Simulation summary

[r2SCAN] hexagonal VSi2 (vanadium disilicide) in P6222, interstitial carbon (C_i) diffusion, at the highest saddle for diffusion in three dimensions, C next to 2 Si and 2 V: Bader charge of C = -2.03 e, Bader volume of C = 11.2 Å³
[ωB97X-D3(BJ)] gaseous Mo(SiHCl2)Cp(CO)3: dipole moment = 4.82 D
[PBEsol ΔSCF on r2SCAN+rVV10 geometries] clean GaN(10-10) slab, C atom (bonded to H and 2 C, and to Ga of the surface; one of 2 alike) of intact adsorbed MgCp2, coverage 1.01 per nm² (remark: its lab check passed, but had no case like this; partly dissociated, with a bond stretched by over 18%): core-level C 1s binding energy (from the vacuum level of the adsorbate-free surface, calibrated to one measured line) = 289.44 eV
[r2SCAN + T-matrix and Boltzmann transport] 3C-silicon carbide, substitutional tungsten impurity at the silicon site (W_Si), neutral, 2 unpaired electrons, 1e20 defects/cm³ (remark: this method missed its lab check; leaves out scattering by the defect's spin or reorientation): reduction of the lattice thermal conductivity at 300 K = 65 %, added thermal resistivity at 300 K = 3.6 m K/kW
[HSE06] hexagonal lanthanum oxide, substitutional cobalt impurity at the lanthanum site (Co_La), charge -1, spin 3/2, about C3v symmetry, nucleus: O with 1 Co at 2.00 Å and 3 La at 2.43 to 2.49 Å, 2.0 Å from the atom with the most spin, mean of 3 alike: isotropic ¹⁷O hyperfine coupling a = -8.36 MHz, axial ¹⁷O hyperfine coupling b (A∥ = a + 2b) = 1.70 MHz, quadrupole coupling eQVzz/h of ¹⁷O = -2.14 MHz, field-gradient asymmetry η = 0.01, net spin on the atom (in its Voronoi cell) = 0.060 electrons, net s spin on the atom (in its PAW sphere) = 0.003 electrons
[RPBE//rev-vdW-DF2] reaction Si3H8* → SiH3SiH2SiH2* + H* on Si-terminated tetragonal WSi2(112) precovered with 4.8 CH3 per nm², 1.24 nm² cell (remark: not checked against measurements): reaction energy (each species adsorbed separately) = 0.85 eV
[r2SCAN+rVV10] β-Si3N4(0001) functionalized with 6.0 OH and 6.0 NH per square nanometer, reaction O-H* + AlMe3 → O-AlMe2* + CH4 (first ligand exchange), 1.50 nm² cell: zero-point correction to the activation barrier (from the adsorbed state) = -0.08 eV, zero-point correction to the transition-state energy (relative to the separated reactants) = -0.03 eV, zero-point correction to the adsorption energy before reaction = 0.05 eV, zero-point correction to the reaction energy (from the separated reactants to the separated products) = 0.02 eV
[r2SCAN with HSE06 band edges] B4C in Cm, interstitial Mn, in the growth that favours it most, with chemical potentials relative to the elements of -0.91 eV for Mn (remark: a lower state may be missing; an unsure finite-size correction; not checked against measurements): formation energy with Fermi level at valence band top (charge +3) = 2.12 eV
[r2SCAN+rVV10] an adatom of Au on free-standing monolayer TiS3 (remark: depends on the cell's size; a carrier spreads over the cell; the same atoms are lower as another defect; such values missed their lab check): transition level above valence band (+1/0) = 0.21 eV, transition level below conduction band (+1/0) = 0.32 eV, transition level relative to the vacuum level (+1/0) = -5.38 eV
[ωB97M-V//ωB97X-D3(BJ)] reactant complex of the gas-phase abstraction Ru(dmbd)(CO)3 + F → Ru(CH3C(CH2)C(CH2)CH2)(CO)3 + HF, doublet; dmbd: 2,3-dimethylbutadiene (remark: not checked against measurements): enthalpy at 298 K relative to the separated reactants = -190.1 kJ/mol
[optB88-vdW//rev-vdW-DF2] the reaction H2* → 2 H* on Al/Rh-terminated RhAl(110) precovered with 15.8 Al per nm², 1.01 nm² cell (remark: not checked against measurements; the surface itself rearranges): reaction energy (each species adsorbed separately) = -0.38 eV
[binary-encounter-Bethe (BEB) theory on G0W0 levels//ωB97X-D3(BJ)] gaseous SeH(OSiMe3), name: hydrido(trimethylsiloxo)selenium (remark: not checked against measurements): electron-impact ionization rate coefficient (Maxwellian electrons, kT = 2 eV) = 5.3e-16 m³/s, electron-impact ionization rate coefficient (Maxwellian electrons, kT = 3 eV) = 4.1e-15 m³/s, electron-impact ionization rate coefficient (Maxwellian electrons, kT = 5 eV) = 2.7e-14 m³/s, electron-impact ionization rate coefficient (Maxwellian electrons, kT = 10 eV) = 1.4e-13 m³/s
[ωB97X-D3(BJ)] post-reaction complex of the gas-phase protolysis Sn(N(CH3)2)4 + CH3OH → Sn(N(CH3)2)3(CH3O) + HN(CH3)2, singlet: H-N distance (bond that the reaction forms) = 1.02 Å, H-N Mayer bond order (bond that the reaction forms) = 0.94
[HSE06] C-type yttrium oxide, germanium–vacancy complex (Ge_Y–v_Y), charge -1, spin 1/2, on the Y site with 6 O at a mean 2.28 Å and the Y site with 6 O at a mean 2.28 Å, about C1 symmetry, nucleus: O with 1 Ge at 1.81 Å and 3 Y at 2.42 to 2.50 Å, 2.89 Å from the atom with the most spin (remark: this charge is never the stable one): isotropic ¹⁷O hyperfine coupling a = -2.12 MHz, axial ¹⁷O hyperfine coupling b (A∥ = a + 2b) = -3.56 MHz, quadrupole coupling eQVzz/h of ¹⁷O = -5.12 MHz, field-gradient asymmetry η = 0.04, net spin on the atom (in its Voronoi cell) = 0.017 electrons, net p spin on the atom (in its PAW sphere) = 0.016 electrons
[DD-PBE0 on HSE06 geometries] α-alumina in R-3c, zinc–copper complex (Zn_Al–Cu_i), charge +1, spin 1/2, about C1 symmetry, nucleus: O with 3 Al at 1.86 to 2.07 Å, 1 Cu at 1.95 Å and 1 Zn at 2.13 Å, 1.95 Å from the atom with the most spin: isotropic ¹⁷O hyperfine coupling a = -35.4 MHz, axial ¹⁷O hyperfine coupling b (A∥ = a + 2b) = -14.0 MHz, net spin on the atom (in its Voronoi cell) = 0.071 electrons
[transition-state theory on RPBE//r2SCAN+rVV10] Si(110) whose top-layer Si atoms each carry one H, etch step OH(g) → OH (on the site's own Si and its neighbour Si), with the surface's Si-Si parted (the first reaction of OH• near the Si-Si back bond of (*Si)(*SiH)2Si(OH)), 1.25 nm² cell (remark: r2SCAN+rVV10 missed its lab check on barriers; a barrierless path may exist; a lower path may exist; another bond may react more easily; semilocal DFT tends to lower or remove radicals' barriers): log10 of the rate constant of crossing the barrier in s⁻¹ (from the start of the path, 25 °C) = 9.2, log10 of the rate constant of crossing the barrier in s⁻¹ (from the start of the path, 250 °C) = 10.7, log10 of the rate constant of crossing the barrier in s⁻¹ (from the start of the path, 600 °C) = 11.4
[r2SCAN+rVV10] a shorted capacitor of wurtzite AlN (0001) between Cr(111) electrodes, 8 cation planes thick, bcc Cr strained to fit the film, abrupt single-domain model (remark: not checked against measurements; an electrode reconstructed): out-of-plane polarization in the film's middle as a share of the bulk's = 101 %
[r2SCAN] amorphous oxide of Ga and Zn in the atomic ratio 1:1, O atom (bonded to 3 Ga; 3.80 Å from the defect) at an O vacancy (charge +2; the missing O was bonded to 1 Ga and 3 Zn; nearest metals Ga at 2.1 Å, Zn at 2.7 Å, Zn at 2.8 Å, Zn at 2.9 Å and Ga at 3.2 Å) (remark: such values missed their lab check; a learned potential made the glass; includes a lasting rearrangement of the glass): quadrupole coupling C_Q of ¹⁷O = 5.52 MHz, field-gradient asymmetry η = 0.11
[HSE06 band edges on the r2SCAN+rVV10 line-up] tetragonal-phase (P4mm) BaTiO3 (001) capacitor with a SrO-ended SrRuO3(001) lower electrode and an Ir(001) upper electrode, shorted, 17 cation planes thick, ending in TiO2, cubic perovskite SrRuO3 and fcc Ir strained to fit the film, abrupt single-domain model, polarized away from the top interface (remark: this method missed its lab check; sensitive to spin; a band edge is near the Fermi level in r2SCAN+rVV10, so carriers may spill into the film): electron barrier (interface that the polarization points away from) = 0.83 eV, electron barrier (interface that the polarization points toward) = 0.56 eV, hole barrier (interface that the polarization points away from) = 2.50 eV, hole barrier (interface that the polarization points toward) = 2.77 eV
[r2SCAN+rVV10] amorphous SiO2 with a surface F coverage of 4.1 nm⁻², etch step (*O)SiF3 + COF2(g) → *OCOF + SiF4(g) (COF2 breaking the last Si-O back bond; once the site has reacted with 2 HF), at the Si that starts bonded to F at 1.56, F at 1.57, F at 1.57 and O at 1.60 Å, whose 1.60 Å bond breaks, 1.45 nm² cell (remark: one patch of a glass that a learned potential made; one site of one small amorphous model; the surface is metastable, as it has a lower form): zero-point correction to the activation barrier (from the adsorbed state) = -0.01 eV, zero-point correction to the transition-state energy (relative to the separated reactants) = 0.02 eV, zero-point correction to the adsorption energy before reaction = 0.03 eV, zero-point correction to the reaction energy (from the separated reactants to the separated products) = 0.01 eV
[r2SCAN-D4/SMD//B3LYP-D4] OH⁻-induced rupture of the Si-O linkage in the SiH(GeH3)2-OH cluster (a model of SiGe) in aqueous solution, 3 further explicit waters, etchant at 1 mol/L, associative path (remark: this method missed its lab check): Gibbs energy of the reactant complex relative to the separated reactants (25 °C) = -21.9 kJ/mol, Gibbs energy of the first transition state relative to the separated reactants (Si-O forms, 25 °C) = 32.3 kJ/mol, Gibbs energy of the intermediate relative to the separated reactants (adduct, 25 °C) = 0.2 kJ/mol, Gibbs energy of the second transition state relative to the separated reactants (Si-O breaks and H transfer, 25 °C) = 35.0 kJ/mol, Gibbs energy of the product complex relative to the separated reactants (25 °C) = -20.9 kJ/mol
[r2SCAN] amorphous oxide of In and Zn in the atomic ratio 5:1, H atom (of a hydroxyl; nearest O at 0.983 and 1.95 Å; its O has In at 2.15 Å (which has 5 O), In at 2.23 Å (5 O), In at 2.44 Å (6 O)) at interstitial H (charge +1; as a hydroxyl; nearest metals In at 2.6 Å, In at 2.8 Å, In at 2.9 Å, In at 2.9 Å and In at 3.1 Å) (remark: such values missed their lab check, which had only other elements; a learned potential made the glass): quadrupole coupling C_Q of ²H = 0.244 MHz, field-gradient asymmetry η = 0.04
[r2SCAN+rVV10] pristine Cu(111), Cl atom (in Cl4W; bonded to W, and to 2 Cu of the surface) of the adsorbed product of the step WCl5 → WCl4* + Cl*, coverage 1.14 per nm² (remark: may be in another magnetic state; the product may have lower forms): bond length Cl-W = 2.41 Å, shortest bond length Cl-Cu (to the surface) = 2.52 Å, longest bond length Cl-Cu (to the surface) = 2.66 Å, height above the adsorbate-free surface's top heavy atom = 2.3 Å
[B2GP-PLYP-D3(BJ)//ωB97X-D3(BJ)] gaseous VH(OEt)3⁻, triplet, anion of: triethoxohydridovanadium (remark: the singlet is spin-contaminated, so the true gap is probably about twice this): electronic energy of the singlet relative to the triplet = 0.54 eV
[rev-vdW-DF2] Ru(CH3CH(CH2)CH3)F4* -> Ru(CH3C(CH2)CH3)F4* + H* on RuAl(110), Al/Ru terminated: C-H distance in the transition state (breaking bond) = 1.80 Å, magnitude of the transition state's imaginary frequency (rigid slab) = 472 cm-1, net Bader charge on the adsorbate in the transition state = -2.23 e, zero-point correction to the forward barrier = -0.19 eV
[DD-PBE0 on r2SCAN geometries] an extra W atom in amorphous HfO2, charge +1, Fermi level at mid-gap, mean over cells' lowest sites (remark: not checked against measurements; a learned potential made the glass; an electronic state is unsure; the glass settled further in some cells): solution energy (against a free W atom) = -4.12 eV
[r2SCAN] amorphous In-Ga-Zn oxide (In:Ga:Zn = 1:3:6), Ga atom (bonded to 5 O; 3.68 Å from the defect) at an O vacancy holding one H (charge +1; as H on metal; the missing O was bonded to 3 In and 1 Zn; nearest metals In at 2.2 Å, In at 2.5 Å, Zn at 2.5 Å, In at 2.5 Å and In at 3.0 Å) (remark: not checked against measurements; a learned potential made the glass; without the cell's charged background, about 0.2 eV higher per unit of positive charge; with the core hole its sign may differ): initial-state Ga 1s binding-energy shift (relative to its element's mean in the defect-free film) = 0.03 eV, initial-state Ga 1s binding-energy shift (relative to the same atom without the defect) = 0.17 eV
[DD-r2SCAN] rutile TiO2 in P42/mnm, W on Ti's site, net spin 1 μB at charge +1 and 2 μB at charge 0 (remark: depends on the cell's size; such values missed their lab check): vertical photoionization energy (electron release from charge 0) = 1.17 eV
[r2SCAN ΔSCF on r2SCAN+rVV10 geometries] pristine Ta(110), W atom (in Cl4W; bonded to 4 Cl, and to 4 Ta of the surface) of the adsorbed product of the step WCl5 → WCl4* + Cl*, coverage 0.81 per nm² (remark: its lab check passed, but had no case like this; its calibration, in a metal, may not carry over; the product may have lower forms; less sure for a transition metal in a compound): core-level W 4f7/2 binding energy (from the Fermi level, calibrated to one measured line) = 31.08 eV
[r2SCAN+rVV10 on rev-vdW-DF2 geometries] pristine Ru(10-10), ordered monolayer of the amine C4H11N (R-NH2 → RNH2*, R = butyl), 4.36 molecules per nm², 1 per cell (remark: this kind of calculation missed its lab check; such changes were mostly too negative): change in work function on coating = -2.79 eV
[r2SCAN+rVV10 on rescaled rev-vdW-DF2 geometries] outward oxygen transport at the (110)-oriented tungsten surface, the most weakly bound atom of an adsorbed layer of 5.3 O atoms/nm² (3 per cell), with the others left on the surface, from its most stable site up to 2.15 Å deep to that on the surface (remark: not checked against measurements; metastable, as a structure with another adatom moved lies lower; the saddle leads to a state with another adatom moved; not the effective barrier, as the route passes a lower minimum that would trap the atom): energy of the saddle point relative to the starting site (without zero-point energy) = 0.03 eV
[PBEsol] Ge replacing Al at the (112)[1-10] STGB in θ-CuAl2, one solute atom per 0.83 nm² (remark: not checked against measurements; the fracture surfaces are metastable): Rice-Wang change in the work of separation per solute atom (negative if embrittling) (solute at its most stable site on either fracture surface) = -1.01 eV